DFT results

We ran r2SCAN with half a core hole on an O atom (neighbours Ga at 1.92 Å (which has 4 O), Ga at 1.94 Å (4 O), Ga at 2.02 Å (4 O), Zn at 2.05 Å (4 O); 3.96 Å from the defect) at an O vacancy (charge +2; the missing O was bonded to 2 Ga and 1 Zn; nearest metals Ga at 2.0 Å, Ga at 2.1 Å, Zn at 2.5 Å, Ga at 3.3 Å and Ga at 3.4 Å) in amorphous Ga-Zn oxide (Ga:Zn = 1:1) (1 eV broadening, energy scale calibrated to ZnO's measured peak) (remark: not checked against measurements; a learned potential made the glass) and found that its cross section at the 1st of 2 maxima in the O K-edge NEXAFS spectrum is 1.39 Mb and its maximum cross-section σ_max of O K-edge absorption peak 2 of 2 is 1.31 Mb. We ran RPBE//r2SCAN+rVV10 on the reaction S-H* + SiH3(NiPr2) → S-SiH3* + HNiPr2 (first ligand exchange) on zinc-blende ZnS(110) with 1 ML of H2S (one per surface Zn), one third dissociated to SH + H (slab model with a 1.22 nm² lateral cell) (remark: r2SCAN+rVV10 missed its lab check on barriers; a barrierless path may exist; a lower path may exist; the reference surface relaxed to a lower form) and found that its activation energy with respect to the adsorbed reactant is 0.49 eV, its saddle-point energy relative to the separated reactants is 0.89 eV and its barrier for the back reaction of the adsorbed products is 0.31 eV. We ran r2SCAN+rVV10 on the band of the umbrella of CH3 bonded to C (mixed with the wag of CH2 bonded to C and O; 2 modes per cell) at the reacting site after the step O-H* + SiMe3(OEt) → O-SiMe2(OEt)* + CH4 on a-SiO2 with 4.1 surface OH sites per nm² (computational cell 1.5 nm² in area) (remark: one small patch, and a learned potential made the glass; the product may have lower forms) and found that its portion of the band attributable to the stated motion is 48 %. We ran r²SCAN on an O atom (neighbours Ga at 1.84 Å (which has 4 O), Ga at 1.86 Å (5 O), Ga at 1.93 Å (4 O); 2.46 Å from the defect) at an O vacancy with two H 3.9 and 4.1 Å away (charge 0; as two H on metals; the missing O was bonded to 3 Ga; the metals nearest to the vacant site are Ga at 2.1 Å, Ga at 2.1 Å, Ga at 2.8 Å, Ga at 2.9 Å and Ga at 2.9 Å) in amorphous In-Ga oxide (In:Ga = 1:5) (remark: such values missed their lab check; a learned potential made the glass; includes a lasting rearrangement of the glass) and found that its ¹⁷O quadrupole coupling C_Q (eQV_zz/h) is 5.01 MHz and its electric field gradient asymmetry parameter is 0.33. When a Si atom (in C4H12NSi; bonded to 2 H and N, and to O of the surface) of the adsorbed product of the step SiH2(NEt2)2 → SiH2(NEt2)* + NEt2* on bare monoclinic HfO2(-111) (coverage 0.76 per nm²) is calculated with r2SCAN ΔSCF on r2SCAN+rVV10 geometries (remark: its lab check passed, but had no case like this; the product may have lower forms), the Si 2p3/2 binding energy (referenced to the vacuum level of the adsorbate-free surface, calibrated to one measured line) is 106.85 eV. We ran PBEsol on Ta migration along the Σ9 (114)[1-10] symmetric tilt GB of bcc Mo (remark: the same calculation in r2SCAN missed its lab check) and found that its segregation energy referenced to the solute's lowest-energy site in bulk Mo (negative values favor segregation) is -0.41 eV. When AlAs (space group F-43m) doped with 6.8×10²⁰ cm⁻³ Ge occupying 3.12% of the Al sublattice (neutral dopants on a regular lattice, r2SCAN cell of the dopant-free crystal, SOC off) is calculated with LAK on r2SCAN geometries (remark: not checked against measurements), the magnetic moment per dopant atom is 0.96 Bohr magnetons, the local magnetic moment of Ge is 0.18 Bohr magnetons and the magnetic moment on the ligands of Ge is 0.25 Bohr magnetons. We ran r²SCAN on Cl at the coincidence interface of Ru(0001) with bcc Ta(110) (areal solute density 1/0.76 nm⁻², commensurate 6:5 surface cells, θ = 19.5°, ε(Ta) = 0.2%, -1.8%) (remark: this method missed its lab check; an idealized interface, with no sites tried inside the Ta; the conductor would break within itself first) and found that its Rice-Wang ΔW_sep per solute, solute retained on the cleaved Ta surface (< 0 embrittling) is -5.68 eV and its change in work of separation per unit area (solute on the Ta fracture surface) is -1.20 J/m^2. When polar orthorhombic (Pca21) ZrO2 with Ga on 6.25% of the cation sites and compensating vacancies on 1.56% of the O sites ((001) film at -1% biaxial strain, one quasi-random Zr30Ga2O63 cell, uniform polarization reversal with the polar and spacer layers swapping roles) is calculated with PBEsol (remark: the same calculation in r2SCAN+rVV10 missed its lab check; real films switch at far lower fields), the intrinsic coercive field from the maximum slope of the switching path, forward is 6.5 MV/cm and the Ec,int from the path's maximum slope, backward direction is 3.5 MV/cm. When a Si atom (in Cl4Si2; bonded to 2 Cl and Si, and to O of the surface; one of 2 alike) of reacted Si2Cl6 (split into Cl4Si2 (on La and O) and 2 × Cl (on La)) on clean (0001) surface of hexagonal La2O3 (areal coverage of 0.83 per square nanometer) is calculated with r2SCAN on r2SCAN+rVV10 geometries (remark: other products may be lower), the ground-state Bader charge of Si is 2.32 e. When a Pb adatom on bare RuAl(110) is calculated with RPBE (remark: the same calculation in r2SCAN+rVV10 missed its lab check on metal adatoms), the adatom adsorption energy, E_ads = E(slab+atom) − E(slab) − E(atom) is -3.435 eV. We ran PBE0-D3(BJ)/SMD//B3LYP-D4 on Zr-N scission by OH⁻ at an oxidized Zr nitride surface (aqueous, cluster model ZrF3-NHZr(OH)3) (3 more waters included explicitly, 1 mol dm⁻³ etchant, proceeds by hydrolysis) (remark: this method missed its lab check; the change with temperature is unreliable; the metal has fewer neighbors than in many solids, so may react far more easily than its film; the metal may hold too few waters; ωB97M-V's barriers on metals are below measured ones; forms with a further bridge, which can be much lower, were left out) and found that its decadic logarithm of the Eyring–Polanyi rate per bond in s⁻¹ at 80 °C with etchant at 1 mol dm⁻³ is 2.6. We ran RPBE//rev-vdW-DF2 on Co(CO)3(NO)* → Co(CO)3* + NO* on Al/Co-terminated CoAl(110) with 17.6 Co/nm² preadsorbed (slab area 0.91 × 10⁻¹⁴ cm² per cell) (remark: may include the slab's own magnetism; no saddle was found on the path; the clean surface's value is doubtful) and found that its gas-referenced peak energy of the proposed pathway relative to that on the bare surface is 0.50 eV. We ran r2SCAN+rVV10 on the antipolar Pbca phase of Hf0.5Zr0.5O2 with Sr substituted on 3.12% of the cation sites and 1.56% of the O sites vacant for charge compensation (0% biaxial strain relative to the polar phase's (111) plane, lowest-energy orientation for this phase, one Zr16Hf15SrO63 SQS cell) and found that its ECN of Sr is 6.3, its average bond length of Sr is 2.460 Å, its ECN of Hf is 6.7, its average bond length of Hf is 2.130 Å, its ECN of Zr is 6.7 and its average bond length of Zr is 2.148 Å. When the band of the C-H stretch of CH2 bonded to C and N (the higher in wavenumber of 2 such; one mode per cell) at the reacting site after the step Ge-H* + Hf(NEtMe)4 → Ge-NEtMe* + HfH(NEtMe)3 on H-passivated Ge(100)-2×1 surface made up of H–Ge–Ge–H dimers (computational cell 1.3 nm² in area) is calculated with r2SCAN+rVV10 (remark: the product may have lower forms), the harmonic frequency is 2992 1/cm, the ν_anh (Morse estimate) is 2857 1/cm and the harmonic frequency of the deuterated isotopologue (D replacing H) is 2209 1/cm. We ran PBE0-D3(BJ)//ωB97X-D3(BJ) on the gas-phase dissociative ionization e⁻ + PtCl2(tmeda) → PtCl2 + tmeda⁺ + 2 e⁻ (tmeda: tetramethylethylenediamine) (remark: not checked against measurements) and found that its thermodynamic energy threshold E_thr at 0 K is 10.03 eV. When H_i near the HfO2/SiO2/Si0.75Ge0.25(001) interface (Si0.75Ge0.25 strained to Si) (3.7 Å into the Si0.75Ge0.25 from interface 1, the upper (001) face of Si0.75Ge0.25 against SiO2, bonded to 2 Si at charge +1, bonded to 1 Si at charge -1) is calculated with HSE06 (remark: one site in one model), the total spin magnetic moment (q = -1) is 0.00 Bohr magnetons, the H–Si bond length, the shortest bond of the H atom, in charge state -1 is 1.623 Å and the IAO charge of the H atom, charge state -1 is -0.23 e. When an In atom (bonded to 6 O at 2.10 to 2.30 Å) in amorphous 2:1:3 indium-gallium-zinc oxide (quenched sample no. 6, free of defects) is calculated with HSE06 on r2SCAN geometries (remark: such values missed their lab check, which had only other elements; a learned potential made the glass), the nuclear quadrupole interaction constant C_Q(¹¹⁵In) is -106 MHz. When an O atom (bonded to 2 In and 2 Zn; 3.29 Å from the defect) at interstitial H (charge -1; as H on metal; nearest metals Zn at 1.6 Å, In at 1.8 Å, Zn at 2.3 Å, Zn at 3.3 Å and In at 3.4 Å) in amorphous In-Zn oxide (In:Zn = 1:2) is calculated with r²SCAN (remark: such values missed their lab check; a learned potential made the glass; usually not the lowest form at this charge), the ¹⁷O quadrupole coupling C_Q (eQV_zz/h) is -1.13 MHz and the electric field gradient asymmetry parameter is 0.79. We ran r2SCAN molecular dynamics on the recoil ejection of S from the surface of surface obtained by adding 11.2 S atoms per nm² to bare Cu(110) (outermost S atom with 4 S-Cu bonds to the surface, 6.542 eV recoil along the outward surface normal, 0.72 nm² cell, 0 K, single trajectory) and found that its instantaneous restoring force experienced by S at time 104.25 fs is 0.20 eV/Å. When MoO2Br2(g) + (5/2) SiH4(g) ⟶ MoSi2(s) + (1/2) SiBr4(g) + 3 H2(g) + 2 H2O(g) is calculated with optB88-vdW//rev-vdW-DF2 (remark: this method missed its lab check, putting depositions too far uphill), the electronic reaction energy ΔEr is -1.95 eV, the thermodynamic driving force as ΔG of reaction at 200 °C, each gas at 1 bar is -2.59 eV, the thermodynamic driving force as ΔG of reaction at 300 °C, each gas at 1 bar is -2.77 eV and the thermodynamic driving force as ΔG of reaction at 400 °C, each gas at 1 bar is -2.96 eV. When an O atom (bonded to 1 In, 1 Ga and 1 Zn; 3.07 Å from the defect) at an O vacancy holding one H (charge -1; as H on metal; the missing O was bonded to 1 In, 1 Ga and 2 Zn; nearest metals Zn at 1.5 Å, Ga at 1.7 Å, Zn at 2.0 Å, In at 2.6 Å and Ga at 3.5 Å) in amorphous 1:3:6 indium-gallium-zinc oxide is calculated with r²SCAN (remark: such values missed their lab check; a learned potential made the glass; metals trap two of the electrons, and in HSE06 such forms are almost never as stable as charge +1; the sign means little, as η is near 1), the ¹⁷O quadrupole coupling C_Q (eQV_zz/h) is 4.32 MHz and the electric field gradient asymmetry parameter is 0.91. We ran PBEsol on r2SCAN geometries on Si on Ru's site in Ru2Al3 (I4/mmm) (remark: not checked against measurements; may not be converged with the cell's size) and found that its solution energy of Si relative to bulk Si and bulk Ru is 1.80 eV. We ran PBEsol ΔSCF on r2SCAN+rVV10 geometries on a C atom (in a molecule with no bond to the surface; bonded to H, 2 C and Ru; one of 8 alike) of intact adsorbed Ru(EtCp)2 on β-Si3N4(0001) with 6.0 NH2 and 6.0 NH per nm² (coverage 0.67 per nm²) (remark: its lab check passed, but had no case like this) and found that its C 1s binding energy (referenced to the vacuum level of the adsorbate-free surface, calibrated to one measured line) is 289.12 eV.